{"compound": "AgSc5Te8", "space_group": "F-43m", "method": "r2SCAN+rVV10", "square root of the per-axis mean-square displacement (MSD) of Ag at 298 K [Å]": 0.140, "square root of the per-axis mean-square displacement (MSD) of Sc at 298 K [Å]": 0.123, "square root of the per-axis mean-square displacement (MSD) of Te at 298 K [Å]": 0.120}
{"compound": "Ta2AlC MAX phase", "space_group": "P63/mmc", "method": "DFT (r2SCAN)", "square root of the per-axis mean-square displacement (MSD) of Ta at 298 K [Å]": 0.049, "square root of the per-axis mean-square displacement (MSD) of Al at 298 K [Å]": 0.077, "square root of the per-axis mean-square displacement (MSD) of C at 298 K [Å]": 0.058}
{"compound": "magnesium manganese fluoride (Mg₂MnF₆)", "space_group": "P3̄1m", "method": "r2SCAN+U", "square root of the per-axis mean-square displacement (MSD) of Mg at 298 K [Å]": 0.083, "square root of the per-axis mean-square displacement (MSD) of Mn at 298 K [Å]": 0.081, "square root of the per-axis mean-square displacement (MSD) of F at 298 K [Å]": 0.097}
{"compound": "Fe2InSnO6", "space_group": "P1", "method": "r2SCAN+U", "square root of the per-axis mean-square displacement (MSD) of Fe at 298 K [Å]": 0.070, "square root of the per-axis mean-square displacement (MSD) of In at 298 K [Å]": 0.066, "square root of the per-axis mean-square displacement (MSD) of Sn at 298 K [Å]": 0.060, "square root of the per-axis mean-square displacement (MSD) of O at 298 K [Å]": 0.075}
{"compound": "Zn₄Be₃Si₃O₁₂S", "space_group": "P4̄3n", "method": "DFT (r2SCAN)", "square root of the per-axis mean-square displacement (MSD) of Zn at 298 K [Å]": 0.078, "square root of the per-axis mean-square displacement (MSD) of Be at 298 K [Å]": 0.075, "square root of the per-axis mean-square displacement (MSD) of Si at 298 K [Å]": 0.063, "square root of the per-axis mean-square displacement (MSD) of O at 298 K [Å]": 0.078, "square root of the per-axis mean-square displacement (MSD) of S at 298 K [Å]": 0.078}
{"compound": "cesium zinc hydride (Cs₃ZnH₅)", "space_group": "I4/mcm", "method": "DFT (r2SCAN)", "square root of the per-axis mean-square displacement (MSD) of Cs at 298 K [Å]": 0.184, "square root of the per-axis mean-square displacement (MSD) of Zn at 298 K [Å]": 0.154, "square root of the per-axis mean-square displacement (MSD) of H at 298 K [Å]": 0.233}
{"compound": "CaGeWO₆", "space_group": "P3̄1c", "method": "DFT (r2SCAN)", "square root of the per-axis mean-square displacement (MSD) of Ca at 298 K [Å]": 0.093, "square root of the per-axis mean-square displacement (MSD) of Ge at 298 K [Å]": 0.075, "square root of the per-axis mean-square displacement (MSD) of W at 298 K [Å]": 0.081, "square root of the per-axis mean-square displacement (MSD) of O at 298 K [Å]": 0.087}
{"compound": "Fr3Fe2Cl9", "space_group": "P63/mmc", "method": "r2SCAN+U+rVV10", "square root of the per-axis mean-square displacement (MSD) of Fr at 298 K [Å]": 0.154, "square root of the per-axis mean-square displacement (MSD) of Fe at 298 K [Å]": 0.139, "square root of the per-axis mean-square displacement (MSD) of Cl at 298 K [Å]": 0.151}
{"compound": "Sb₂Te₂S", "space_group": "R3̄m", "method": "r2SCAN+rVV10", "square root of the per-axis mean-square displacement (MSD) of Sb at 298 K [Å]": 0.124, "square root of the per-axis mean-square displacement (MSD) of Te at 298 K [Å]": 0.112, "square root of the per-axis mean-square displacement (MSD) of S at 298 K [Å]": 0.135}
{"compound": "AuGaSe2", "space_group": "Cc", "method": "r2SCAN+rVV10", "square root of the per-axis mean-square displacement (MSD) of Au at 298 K [Å]": 0.142, "square root of the per-axis mean-square displacement (MSD) of Ga at 298 K [Å]": 0.115, "square root of the per-axis mean-square displacement (MSD) of Se at 298 K [Å]": 0.113}
{"compound": "manganese cobalt silicide (Mn₃Co₈Si₅)", "space_group": "Pm3̄m", "method": "DFT (r2SCAN)", "square root of the per-axis mean-square displacement (MSD) of Mn at 298 K [Å]": 0.057, "square root of the per-axis mean-square displacement (MSD) of Co at 298 K [Å]": 0.058, "square root of the per-axis mean-square displacement (MSD) of Si at 298 K [Å]": 0.062}
{"compound": "SrMnO(BO₃)", "space_group": "Pnma", "method": "r2SCAN+U", "square root of the per-axis mean-square displacement (MSD) of Sr at 298 K [Å]": 0.083, "square root of the per-axis mean-square displacement (MSD) of Mn at 298 K [Å]": 0.072, "square root of the per-axis mean-square displacement (MSD) of B at 298 K [Å]": 0.075, "square root of the per-axis mean-square displacement (MSD) of O at 298 K [Å]": 0.087}
{"compound": "Heusler Co₂TiGe", "method": "DFT (r2SCAN)", "square root of the per-axis mean-square displacement (MSD) of Co at 298 K [Å]": 0.066, "square root of the per-axis mean-square displacement (MSD) of Ti at 298 K [Å]": 0.059, "square root of the per-axis mean-square displacement (MSD) of Ge at 298 K [Å]": 0.062}
{"compound": "Ho₂SiO₄Se", "space_group": "Pbcm", "method": "DFT (r2SCAN)", "square root of the per-axis mean-square displacement (MSD) of Ho at 298 K [Å]": 0.073, "square root of the per-axis mean-square displacement (MSD) of Si at 298 K [Å]": 0.059, "square root of the per-axis mean-square displacement (MSD) of O at 298 K [Å]": 0.074, "square root of the per-axis mean-square displacement (MSD) of Se at 298 K [Å]": 0.084}
{"compound": "MgTi2O5", "space_group": "C2/c", "method": "DFT (r2SCAN)", "square root of the per-axis mean-square displacement (MSD) of Mg at 298 K [Å]": 0.073, "square root of the per-axis mean-square displacement (MSD) of Ti at 298 K [Å]": 0.065, "square root of the per-axis mean-square displacement (MSD) of O at 298 K [Å]": 0.073}
{"compound": "PtSeS", "space_group": "P3m1", "method": "r2SCAN+rVV10", "square root of the per-axis mean-square displacement (MSD) of Pt at 298 K [Å]": 0.069, "square root of the per-axis mean-square displacement (MSD) of Se at 298 K [Å]": 0.076, "square root of the per-axis mean-square displacement (MSD) of S at 298 K [Å]": 0.078}
{"compound": "dysprosium nickel gallium selenide (Dy₃NiGaSe₇)", "space_group": "P6₃", "method": "DFT (r2SCAN)", "square root of the per-axis mean-square displacement (MSD) of Dy at 298 K [Å]": 0.100, "square root of the per-axis mean-square displacement (MSD) of Ni at 298 K [Å]": 0.102, "square root of the per-axis mean-square displacement (MSD) of Ga at 298 K [Å]": 0.094, "square root of the per-axis mean-square displacement (MSD) of Se at 298 K [Å]": 0.094}
{"compound": "MnP2O7", "space_group": "P21", "method": "r2SCAN+U", "square root of the per-axis mean-square displacement (MSD) of Mn at 298 K [Å]": 0.062, "square root of the per-axis mean-square displacement (MSD) of P at 298 K [Å]": 0.068, "square root of the per-axis mean-square displacement (MSD) of O at 298 K [Å]": 0.092}
{"compound": "ilmenite-type MnSnO₃", "method": "r2SCAN+U", "square root of the per-axis mean-square displacement (MSD) of Mn at 298 K [Å]": 0.080, "square root of the per-axis mean-square displacement (MSD) of Sn at 298 K [Å]": 0.063, "square root of the per-axis mean-square displacement (MSD) of O at 298 K [Å]": 0.078}
{"compound": "NaVSe2", "space_group": "R-3m", "method": "DFT (r2SCAN)", "square root of the per-axis mean-square displacement (MSD) of Na at 298 K [Å]": 0.132, "square root of the per-axis mean-square displacement (MSD) of V at 298 K [Å]": 0.098, "square root of the per-axis mean-square displacement (MSD) of Se at 298 K [Å]": 0.092}
{"compound": "barium copper oxide (Ba₂Cu₃O₅)", "space_group": "Cmmm", "method": "DFT (r2SCAN)", "square root of the per-axis mean-square displacement (MSD) of Ba at 298 K [Å]": 0.081, "square root of the per-axis mean-square displacement (MSD) of Cu at 298 K [Å]": 0.077, "square root of the per-axis mean-square displacement (MSD) of O at 298 K [Å]": 0.095}
{"compound": "vanadium selenide (V₃Se₄)", "space_group": "C2/m", "method": "DFT (r2SCAN)", "square root of the per-axis mean-square displacement (MSD) of V at 298 K [Å]": 0.080, "square root of the per-axis mean-square displacement (MSD) of Se at 298 K [Å]": 0.076}
{"compound": "zirconium zinc nitride (Zr₃ZnN)", "space_group": "Cmcm", "method": "DFT (r2SCAN)", "square root of the per-axis mean-square displacement (MSD) of Zr at 298 K [Å]": 0.065, "square root of the per-axis mean-square displacement (MSD) of Zn at 298 K [Å]": 0.083, "square root of the per-axis mean-square displacement (MSD) of N at 298 K [Å]": 0.069}
{"compound": "Mg₅Se₄S", "space_group": "Immm", "method": "DFT (r2SCAN)", "square root of the per-axis mean-square displacement (MSD) of Mg at 298 K [Å]": 0.104, "square root of the per-axis mean-square displacement (MSD) of Se at 298 K [Å]": 0.085, "square root of the per-axis mean-square displacement (MSD) of S at 298 K [Å]": 0.088}